DFT results

[LAK on r²SCAN geometries] C-substituted Si₃Ge (P-4m2, 3.12% of Ge atoms replaced, dopant density 3.8×10²⁰ cm⁻³), ordered alloy, periodic array of neutral dopants, at the undoped r2SCAN lattice, no spin-orbit coupling (remark: not checked against measurements): energy of the conduction valley at 0.33 of the way from Γ to Z relative to the band edge (undoped host) = 0.156 eV, change on doping in the energy of the conduction valley at 0.33 of the way from Γ to Z relative to the band edge = 0.012 eV
[TASK on r²SCAN geometries] Si3Ge (P-4m2) with Sn on 4.17% of the Si sites (1.5×10²¹ cm⁻³), ordered alloy, periodic array of neutral dopants, site beside 2 Si and 2 Ge, at the undoped r2SCAN lattice, site symmetry mm2, no spin-orbit coupling (remark: not checked against measurements; another form is close in energy, and other methods may prefer it): energy of the conduction valley at 0.33 of the way from Γ to Z relative to the band edge (undoped host) = 0.254 eV, change on doping in the energy of the conduction valley at 0.33 of the way from Γ to Z relative to the band edge = 0.001 eV
[LAK on r²SCAN geometries] As-substituted Si₃Ge (P-4m2, 2.08% of Ge atoms replaced, dopant density 2.5×10²⁰ cm⁻³), ordered alloy, periodic array of neutral dopants, at the undoped r2SCAN lattice, no spin-orbit coupling (remark: not checked against measurements): energy of the conduction valley at 0.33 of the way from Γ to Z relative to the band edge (undoped host) = 0.156 eV, change on doping in the energy of the conduction valley at 0.33 of the way from Γ to Z relative to the band edge = 0.021 eV
[TASK on r²SCAN geometries] B-substituted Si₃Ge (P-4m2, 2.08% of Si atoms replaced, dopant density 7.5×10²⁰ cm⁻³), ordered alloy, periodic array of neutral dopants, site beside 4 Si, at the undoped r2SCAN lattice, site symmetry -42m, no spin-orbit coupling (remark: not checked against measurements; another form is close in energy, and other methods may prefer it): energy of the conduction valley at 0.33 of the way from Γ to Z relative to the band edge (undoped host) = 0.254 eV, change on doping in the energy of the conduction valley at 0.33 of the way from Γ to Z relative to the band edge = 0.039 eV
[TASK on r²SCAN geometries] Te-substituted Si₃Ge (P-4m2, 2.08% of Ge atoms replaced, dopant density 2.5×10²⁰ cm⁻³), ordered alloy, periodic array of neutral dopants, at the undoped r2SCAN lattice, no spin-orbit coupling (remark: not checked against measurements; its carriers are neither clearly free nor bound): energy of the conduction valley at 0.33 of the way from Γ to Z relative to the band edge (undoped host) = 0.254 eV